{"compound": "fluorite-type Al2Cu", "space_group": "Fm-3m", "system": "started as I4/mmm", "method": "DFT (LDA)", "electronic density of states near the Fermi level (within about 0.2 eV) [states/eV per atom]": 0.277, "avg. Fermi velocity vF [10⁵ m/s]": 11.53, "energy relative to the Fm-3m phase [meV/atom]": -0.93}
{"compound": "Cs2NaInF6", "space_group": "Fm-3m", "method": "GW (G0W0 from PBE)", "calculated electronic band gap [eV]": 8.74}
{"compound": "α-cristobalite silica", "method": "DFT-PBEsol", "energy relative to the C2221 phase [meV/atom]": -0.47}
{"compound": "Ag2HgI4", "space_group": "I-4", "system": "+2.4% biaxial strain in the (001) plane, other dimensions held", "method": "DFT-PBEsol", "min. optical phonon freq. at Γ (imag. as negative) [cm⁻¹]": 28.42}
{"compound": "V2S5", "space_group": "I4/mmm", "method": "DFT-r2SCAN", "electronic density of states near the Fermi level (within about 0.2 eV) [states/eV per atom]": 0.620}
{"compound": "TaCu", "space_group": "R-3m, #166", "method": "DFT-r2SCAN", "remark": "doubtful: it includes the strain energy of another functional's geometry", "heat of formation [eV per atom]": 0.31}
{"compound": "MnRh2O4", "space_group": "Fd-3m", "method": "DFT-r2SCAN", "maximum site-projected spin moment [Bohr magnetons]": 4.377}
{"compound": "AlCrP2S6", "system": "2D sheet", "method": "DFT-PBEsol", "electronic density of states near the Fermi level (within about 0.2 eV) [states/eV per atom]": 0.335, "electron spin polarization in an energy window around EF [%]": -38.52, "maximum site-projected spin moment [Bohr magnetons]": 1.576}
{"compound": "cesium tin(IV) iodide double perovskite", "method": "MACE-MPA-0 (machine-learned potential)", "bulk modulus B [GPa]": 9}
{"compound": "BiAlO3", "space_group": "R3m, #160", "method": "DFT-r2SCAN", "remark": "doubtful", "distance from O to its farthest first-shell neighbor [angstrom]": 1.977}
{"compound": "ordered Zn0.5Cd0.5Sn2O3", "space_group": "Cm, #8", "method": "DFT-PBEsol", "heat of formation [eV per atom]": -1.21}
{"compound": "ZrGe3O8", "space_group": "C222, #21", "system": "under biaxial strain of +1% in the (001) plane", "method": "DFT-PBE", "cell volume per atom [Å3/atom]": 11.9}
{"compound": "CsGaRe2O6", "space_group": "P4/mmm, #123", "system": "under biaxial strain of -2% in the (001) plane", "method": "DFT-PBEsol", "calculated electronic band gap [eV]": 0.00}
{"compound": "ScTe", "space_group": "Fm-3m", "method": "DFT (LDA)", "calculated electronic band gap [eV]": 0.00}
{"compound": "A15 trivanadium silicide", "method": "DFT-PBEsol", "electronic density of states near the Fermi level (within about 0.2 eV) [states/eV per atom]": 1.483}
{"compound": "ordered InP0.25Sb0.75", "space_group": "P-4m2, #115", "method": "PET-MAD-S 1.6 (machine-learned potential)", "isotropic shear modulus μ (Hill approximation) [GPa]": 22.75, "Hill-averaged Young's modulus [GPa]": 58.87, "single-crystal elastic constant C11 [GPa]": 83.19, "single-crystal elastic constant C12 [GPa]": 21.69, "single-crystal elastic constant C13 [GPa]": 37.84, "single-crystal elastic constant C33 [GPa]": 66.82}